First-principles data

* amorphous Al2O3 with a surface F density of 7.2 nm⁻², reaction F* + aniline → NHPh* + HF, 1.11 nm² surface unit cell, gas-phase pressure of 10 Pa: transition-state theory on r2SCAN+rVV10 (remark: this method missed its lab check on sticking probabilities; one patch of a glass that a learned potential made; the slab has a lower form) log10 of the reverse rate constant in s⁻¹ (250 °C) 12.2, log10 of the reaction probability per collision (250 °C) -8.8
* bare TiN(100), reaction MoCl5 → MoCl5* (between the inhibitors) at a full inhibitor layer of aniline (bound by aniline → C6H6N* + ½ H2; 4.5 per nm²), 1.78 nm² cell, gas at 10 Pa: transition-state theory on r2SCAN+rVV10 (remark: not checked against measurements; from a constrained structure, not a true saddle; the top may be a constrained point on the way into the layer; with estimated vibrations) log10 of the reverse rate constant in s⁻¹ (400 °C) -0.2
* amorphous SiO2 surface with an OH density of 4.1 nm⁻², reaction O-H* + RuCp2 → O-Ru(C5H5)* + CpH (RuCp2 = bis(cyclopentadienyl)ruthenium), 1.45 nm² surface unit cell, gas-phase pressure of 10 Pa: transition-state theory on optB88-vdW//r2SCAN+rVV10 (remark: r2SCAN+rVV10 missed its lab check on sticking probabilities; includes a surface proton's move; one patch of a glass that a learned potential made; the reference surface relaxed to a lower form; the slab has a lower form) log10 of the reverse rate constant in s⁻¹ (250 °C) 12.5
* clean (110) facet of W, reaction [C4H9O3P]H* + MoO2Cl2 → [C4H9O3P]MoOCl2(OH)* at a full inhibitor layer of butylphosphonic acid (bound by BuPO3H2 → PC4H10O3* + ½ H2; 5.4 per nm²), less one molecule per cell,, 1.48 nm² surface unit cell, gas-phase pressure of 10 Pa: transition-state theory on r2SCAN+rVV10 (remark: not checked against measurements; from a constrained structure, not a true saddle; its electronic state is in doubt; other bonds change too; the reference layer relaxed to a lower form; the top may be a constrained point on the way into the layer; with estimated vibrations) log10 of the reverse rate constant in s⁻¹ (400 °C) -2.7
* clean (0001) facet of Ru, reaction MoCl5 → MoCl4* + Cl* at a full inhibitor layer of aniline (bound by aniline → C6H6N* + ½ H2; 1.9 per nm²), less one molecule per cell,, 1.57 nm² surface unit cell, gas-phase pressure of 10 Pa: transition-state theory on optB88-vdW//r2SCAN+rVV10 (remark: not checked against measurements; an unconfirmed saddle; its electronic state is in doubt; other bonds change too; with estimated vibrations) log10 of the reverse rate constant in s⁻¹ (400 °C) 8.1
* NH2/NH-terminated amorphous Si3N4 (4.3 NH2/nm², 4.3 NH/nm²), reaction N-H* + Hf(OtBu)4 → N-Hf(OtBu)3* + tBuOH (Hf(OtBu)4 = tetrakis(tert-butoxo)hafnium) at a full inhibitor layer of butanal (bound by butanal → C4H8O*; 0.9 per nm²), 1.16 nm² surface unit cell, gas-phase pressure of 10 Pa: transition-state theory on HSE06-D3(BJ)//r2SCAN+rVV10 (remark: not checked against measurements; an unconfirmed saddle; its edge-sharing tetrahedra may be unusually reactive; one patch of a glass that a learned potential made; the slab has a lower form; with estimated vibrations) log10 of the reverse rate constant in s⁻¹ (250 °C) 7.0, log10 of the reaction probability per collision (250 °C) -3.2
* clean (111) facet of Cu, reaction RuO4 → RuO4* (between the inhibitors) at a full inhibitor layer of benzotriazole (bound by benzotriazole → C6H4N3* + ½ H2; 4.7 per nm²), less one molecule per cell,, 1.48 nm² surface unit cell, gas-phase pressure of 10 Pa: transition-state theory on optB88-vdW//r2SCAN+rVV10 (remark: not checked against measurements; from a constrained structure, not a true saddle; the inhibitors move aside, over an unknown barrier; the top may be a constrained point on the way into the layer; with estimated vibrations) log10 of the reverse rate constant in s⁻¹ (250 °C) -4.4, log10 of the reaction probability per collision (250 °C) -0.6
* amorphous HfO2 surface with an OH density of 6.7 nm⁻², reaction O-H* + HfCp(NMe2)3 → O-Hf(C5H5)(NMe2)2* + HNMe2 (HfCp(NMe2)3 = (cyclopentadienyl)tris(dimethylamido)hafnium) at a full inhibitor layer of methanethiol (bound by MeSH + OH* → CH3S* + H2O; 3.3 per nm²), less one molecule per cell,, 1.19 nm² surface unit cell, gas-phase pressure of 10 Pa: transition-state theory on HSE06-D3(BJ)//r2SCAN+rVV10 (remark: not checked against measurements; a spectator ligand has slipped on or left its metal; one patch of a glass that a learned potential made; with estimated vibrations) log10 of the reverse rate constant in s⁻¹ (250 °C) 10.4
* clean (110) facet of Mo, reaction MoOF4 → MoOF3* + F* at a full inhibitor layer of butanethiol (bound by BuSH → C4H9S* + ½ H2; 5.9 per nm²), 1.54 nm² surface unit cell, gas-phase pressure of 10 Pa: transition-state theory on rev-vdW-DF2//r2SCAN+rVV10 (remark: not checked against measurements; from a constrained structure, not a true saddle; its electronic state is in doubt; the inhibitors move aside, over an unknown barrier; the top may be a constrained point on the way into the layer; with estimated vibrations) log10 of the reverse rate constant in s⁻¹ (400 °C) -0.9
* w-CoO(0001) with a bridging OH density of 5.7 × 10¹⁴ cm⁻² (Co native oxide model), reaction OH* + BuSH → SBu* + H2O (BuSH = butanethiol), 1.40 nm² surface unit cell, gas-phase pressure of 10 Pa: transition-state theory on HSE06-D3(BJ)//r2SCAN+rVV10 (remark: r2SCAN+rVV10 missed its lab check on sticking probabilities) log10 of the reverse rate constant in s⁻¹ (250 °C) 9.7, log10 of the reaction probability per collision (250 °C) 0.0
* bare Co(0001), reaction MoO2Br2 → MoO2Br* + Br*, 0.84 nm² cell, gas at 10 Pa: transition-state theory on rev-vdW-DF2//r2SCAN+rVV10 (remark: this method missed its lab check on sticking probabilities) log10 of the reverse rate constant in s⁻¹ (250 °C) 10.5
* amorphous TiO2 surface with an OH density of 4.1 nm⁻², reaction O-H* + MoCl5 → O-MoCl4* + HCl, 1.46 nm² surface unit cell, gas-phase pressure of 10 Pa: transition-state theory on rev-vdW-DF2//r2SCAN+rVV10 (remark: this method missed its lab check on sticking probabilities; one patch of a glass that a learned potential made; with estimated vibrations) log10 of the reverse rate constant in s⁻¹ (250 °C) 4.6, log10 of the reaction probability per collision (250 °C) -0.3
* hydroxylated (-111) surface of monoclinic ZrO2, with 4.5 bridging OH groups per nm², reaction [C2H5O]* + Hf(NMe2)4 → NMe2* + [C2H5O]Hf(NMe2)3 (Hf(NMe2)4 = tetrakis(dimethylamido)hafnium) at a full inhibitor layer of ethanol (bound by EtOH + OH* → C2H5O* + H2O; 4.5 per nm²), 1.33 nm² surface unit cell, gas-phase pressure of 10 Pa: transition-state theory on rev-vdW-DF2//r2SCAN+rVV10 (remark: not checked against measurements; from a constrained structure, not a true saddle; other bonds change too; with estimated vibrations) log10 of the reverse rate constant in s⁻¹ (250 °C) 4.8